HSE06+D3 gives GaBr2I (P-1, triclinic) a minimum optical phonon frequency ω_min at the Γ point (imaginary modes negative) of 18.88 1/cm.